InGaZnO4 in P2/m, Si on Ga's site next to Si on Ga's site, Ga and Zn ordered in rows, charge +2, Ci but nearly C2h symmetry, local vibrational mode: the 8th highest of 8 by r2SCAN (remark: its lab check passed, but had no case like this) -> vibrational isotope shift Δν in the harmonic approximation with both Si atoms of the complex changed from ²⁸Si to ³⁰Si -4.0 1/cm
ring fragment cyclo[CH(SiH)CHCHCHCH] adsorbed on the Si-terminated TaSi₂(10-12) facet by rev-vdW-DF2 -> r_max(C–C), adsorbate-internal bonds 1.56 angstrom
amorphous Al2O3 with 7.2 OH per nm², bis(ethylbenzene)molybdenum adsorbed on a full inhibitor layer of acetic acid (bound by AcOH + OH* → C2H3O2* + H2O; 5.4 per nm²), 1.11 nm² cell, gas at 10 Pa by transition-state theory on HSE06-D3(BJ)//r2SCAN+rVV10 (remark: not checked against measurements; one patch of a glass that a learned potential made; the reference layer relaxed to a lower form; the slab has a lower form; with estimated vibrations) -> log10 θ_mol,eq (fractional, non-reactive) at 250 °C -7.8
gaseous NHiPr⁺, singlet, rearranged, cation of: isopropylaminyl radical by ωB97X-D3(BJ) -> E_ZPE 3.016 eV
a free-standing (201) film of 3 cation layers cut from antipolar orthorhombic (Pbca) Hf0.5Zr0.5O2, indexed on a 10.0 × 5.2 × 5.1 Å cell, Hf and Zr in alternate planes, bare by LDA on r2SCAN+rVV10 geometries (remark: not checked against measurements) -> polymorph energy of the bulk from which the slab was cut, measured from the monoclinic (P21/c) bulk 26.8 meV per cation
MgO, Ce at the Mg position, charge +2, no free-carrier scattering, 1e20 defects/cm³ by HSE06 (partly with r2SCAN force constants) + T-matrix and Boltzmann transport (remark: the same calculation in r2SCAN missed its lab check on dopants that give free carriers; the defect's scattering is probably a little low) -> mean phonon scattering rate at 2 THz due solely to defect-induced IFC changes 0.37 ns⁻¹, mean phonon scattering rate at 3 THz due solely to defect-induced IFC changes 2.2 ns⁻¹, mean phonon scattering rate at 4 THz due solely to defect-induced IFC changes 7.3 ns⁻¹, mean phonon scattering rate at 6 THz due solely to defect-induced IFC changes 50 ns⁻¹, mean phonon scattering rate at 8 THz due solely to defect-induced IFC changes 150 ns⁻¹, mean phonon scattering rate at 12 THz due solely to defect-induced IFC changes 230 ns⁻¹
a single Rh adatom at an A step (with a square microfacet), with In in every second site of its edge, of Rh(111) by transition-state theory on r2SCAN+rVV10 with PBEsol's prefactor (remark: this method missed its lab check on barriers; the program warned about an electronic state; the slab's magnetism may be an artefact; the added element's arrangement is assumed; the prefactor is assumed, and may be tenfold off; only a scale, as the barrier is under 3 kT) -> single-path rate of adatom descent at the step via atomic exchange at 400 °C 1.7e+11 s⁻¹
gadolinium-doped wurtzite GaN (8.33% of cation sites), (0001) film at -2% biaxial strain, one quasi-random Ga44Gd4N48 cell by r2SCAN (remark: the same calculation in r2SCAN+rVV10 missed its lab check) -> ε∞,⊥ 5.52, high-frequency dielectric constant parallel to the c axis 5.80
amorphous Si₃N₄, surface groups: 4.3 NH₂/nm² + 4.3 NH/nm², reaction [C2H3O2]* + RuCp2 → C5H5* + [C2H3O2]Ru(C5H5) (RuCp2 = bis(cyclopentadienyl)ruthenium) at a full inhibitor layer of acetic acid (bound by AcOH + NH2* → C2H3O2* + NH3; 4.3 per nm²), 1.16 nm² cell, gas at 10 Pa by transition-state theory on HSE06-D3(BJ)//r2SCAN+rVV10 (remark: not checked against measurements; from a constrained structure, not a true saddle; its edge-sharing tetrahedra may be unusually reactive; one patch of a glass that a learned potential made; the final products' energy is unknown; the slab has a lower form; with estimated vibrations) -> log10 of the net rate per site in s⁻¹ at 150 °C, ignoring competing reactions -51.6, log10 of the net rate per site in s⁻¹ at 250 °C, ignoring competing reactions -41.8, log10 of the net rate per site in s⁻¹ at 350 °C, ignoring competing reactions -35.2
rhombohedral InGaZnO₄ (R3m) with Y substituting for 25% of the Zn (3.1×10²¹ dopants per cm³), crystal with Ga and Zn in separate layers, periodic array of neutral dopants, at the undoped r2SCAN lattice, no spin-orbit coupling by TASK on r2SCAN geometries (remark: not checked against measurements) -> Fermi energy measured from the bottom of the conduction band in the dopant-free host with as many added electrons and a uniform neutralizing background 1.933 eV
Mo(110) (clean surface), dicarbonyl(methylcyclopentadienyl)(nitrosyl)molybdenum adsorbed on a full inhibitor layer of acetic acid (bound by AcOH → C2H3O* + O* + ½ H2; 3.9 per nm²), 1.54 nm² cell, gas at 10 Pa by transition-state theory on optB88-vdW//r2SCAN+rVV10 (remark: not checked against measurements; with estimated vibrations) -> log10 θ_mol,eq (fractional, non-reactive) at 250 °C -6.2
polar orthorhombic (Pca21) ZrO₂ with Bi on 12.5% of the cation sites and compensating vacancies on 3.12% of the O sites, stress-free, one quasi-random Zr28Bi4O62 cell, uniform polarization reversal with oxygen crossing the cation planes, through Pbcm by r2SCAN+rVV10 (remark: this method missed its lab check; real films switch at far lower fields) -> intrinsic coercive field from max. dE/dP along the path, forward switching 14.4 MV/cm, intrinsic coercive field from the maximum slope of the switching path, backward 12.4 MV/cm
Si in Fd-3m, decohesion at a (100) layer of germanium atoms substituting for silicon, 1.69 Ge per nm² or 1 per 4 primitive cells of the plane, neutral cell, cut between atomic planes 1.36 Å apart by r2SCAN (remark: not checked against measurements) -> change in unrelaxed cleavage energy per Ge atom with respect to the pristine crystal -0.59 eV, ideal cleavage strength (rigid separation) 32.7 GPa, change in peak cohesive stress (σ_max − σ_max,pure)/σ_max,pure -3.1 %
gas-phase dipolar dissociation e⁻ + MoCl(CO)₃ → MoCl(CO)₂⁻ + CO⁺ + e⁻ by B2GP-PLYP-D3(BJ)//ωB97X-D3(BJ) (remark: not checked against measurements) -> thermochemical threshold Eth(0 K) 13.45 eV
amorphous TiO2, reaction Ti-O + H2 → Ti-H + H-O of one molecule with one Ti-O bond, at one 1.82 Å bond picked for a low product, with the attacked Ti bonded to 5 O, and the leaving O to 2 Ti at an angle of 146° to the bond by PBE0-D3(BJ) on r2SCAN+rVV10 geometries (remark: not checked against measurements; a learned potential made the glass; other bonds change too; the search is unsure in glasses with a metal) -> insertion energy of the intact molecule from the gas phase to a site beside the bond in the empty glass 0.62 eV
non-crystalline In-Ga oxide of metal composition In:Ga = 1:5, Ga atom (bonded to 5 O; 3.92 Å from the defect) at an O vacancy (charge 0; the missing O was bonded to 3 Ga; nearest metals Ga at 1.5 Å, Ga at 1.6 Å, Ga at 2.3 Å, In at 3.1 Å and Ga at 3.4 Å) by r2SCAN (remark: not checked against measurements; a learned potential made the glass; with the core hole its sign may differ) -> initial-state contribution to the Ga 1s binding energy shift from the average over Ga atoms in the defect-free film 0.34 eV, defect-induced initial-state shift in the Ga 1s binding energy of the same atom 0.00 eV
CH₄* → CH₃* + H* on the Mo/N-terminated β-Mo₂N(001) surface by harmonic transition-state theory on RPBE//rev-vdW-DF2 (remark: the reactant is unbound in this method, so this means little) -> log10 k_fwd (s⁻¹) at 200 °C 2.9, log10 k_fwd (s⁻¹) at 300 °C 4.4, log10 k_fwd (s⁻¹) at 400 °C 5.4
non-crystalline In-Zn oxide of metal composition In:Zn = 1:1, H atom (of a hydroxyl; nearest O at 0.999 and 1.58 Å; its O has Zn at 1.98 Å (which has 5 O), In at 2.24 Å (5 O)) at interstitial H (charge -1; as a hydroxyl; nearest metals Zn at 2.4 Å, Zn at 2.4 Å, Zn at 2.5 Å, In at 2.7 Å and In at 3.0 Å) by HSE06 on r2SCAN geometries (remark: such values missed their lab check, which had only other elements; a learned potential made the glass; it may ionize in a larger cell; metals trap two of the electrons, and in HSE06 such forms are almost never as stable as charge +1) -> quadrupolar coupling C_Q(²H) 0.192 MHz, EFG asymmetry parameter η 0.09
hydrolysis of the Si–O bond in Si(OH)₃-OZr(OH)₃ (zirconium silicate cluster model) by water in aqueous solution, 3 further explicit waters, in pure water, associative path by ωB97M-V/SMD//B3LYP-D4 (remark: this method missed its lab check; the change with temperature is unreliable; the metal has fewer neighbors than in many solids, so may react far more easily than its film; the metal may hold too few waters; forms with a further bridge, which can be much lower, were left out) -> effective activation Gibbs energy at 80 °C (maximum rise above the lowest preceding minimum, reactants included) 79.8 kJ mol⁻¹, log10 of the per-bond transition state theory rate in s⁻¹ at 80 °C in pure H2O 1.1, effective activation Gibbs energy at 160 °C (maximum rise above the lowest preceding minimum, reactants included) 83.0 kJ mol⁻¹, log10 of the per-bond transition state theory rate in s⁻¹ at 160 °C in pure H2O 2.9
aqueous [Si(OH)₃(BH₃)]⁻ → [Si(OH)₃(OBH₃)]⁻ conversion by CH₃C(O)OOH with release of CH₃COOH, undissociated molecules at 1 mol/L in pure water, no explicit solvent by PBE0-D3(BJ)/SMD//B3LYP-D4 (remark: checked against only a few measurements) -> Gibbs free energy of reaction at 25 °C -468.8 kJ mol⁻¹
cyclic surface species cyclo[C(CH₂CH₃)CH₂CH₂CH₂CH] on the mixed aluminum/nickel-terminated NiAl(110) face by optB88-vdW//rev-vdW-DF2 (remark: the same calculation in rev-vdW-DF2 missed its lab check) -> surface binding energy of the adsorbate, Eb (negative if bound) -0.81 eV, formation energy referenced to gas-phase CH₄ and H₂ 5.06 eV
GaN, pair made of the Ga vacancy and As at the N position, net spin 0 μB at charge -1 and 1 μB at charge -2 by HSE06 (remark: the same atoms are lower as another defect; one charge is never the lowest (negative U); such values missed their lab check) -> Franck–Condon shift dFC in charge state -1, from the geometry of charge state -2 0.57 eV, Huang–Rhys factor for lattice relaxation after the charge-state change -2 → -1, evaluated in charge state -1 17, accepting-mode phonon energy ħΩ for charge state -1, along the -1/-2 configuration coordinate 28 meV, Franck–Condon shift dFC in charge state -2, from the geometry of charge state -1 0.65 eV, Huang–Rhys factor for lattice relaxation after the charge-state change -1 → -2, evaluated in charge state -2 20, accepting-mode phonon energy ħΩ for charge state -2, along the -1/-2 configuration coordinate 28 meV
Sn at the coherent interface of Cu(111) with two sheets of h-BN, one solute atom per 0.66 nm², matched at 1:1 surface cells, rotated by 0°, BN strained by 0.7% and 0.7% by RPBE+D4 (remark: the same calculation in r2SCAN missed its lab check; an idealized interface, with no sites tried inside the BN) -> change in Griffith work of interfacial separation per solute atom (Rice-Wang, negative if embrittling), solute on the copper fracture surface -0.44 eV
the aqueous oxidation of the Si-H bond of SiH(SiH3)2-H (a cluster model of silicon) by ClO⁻, 3 further explicit waters, etchant at 1 mol/L, multistep oxidation by ωB97M-V/SMD//B3LYP-D4 (remark: this method missed its lab check) -> in vacuo electronic energy contribution to the free energy of activation at 25 °C -18.5 kJ mol⁻¹, implicit-solvent correction to the activation free energy at 25 °C 61.5 kJ mol⁻¹, zero-point vibrational energy (ZPVE) contribution to the Gibbs energy of activation at 25 °C 3.5 kJ mol⁻¹, thermal enthalpy contribution to ΔG‡ at 25 °C -0.2 kJ mol⁻¹, −TΔS‡ at 25 °C 53.1 kJ mol⁻¹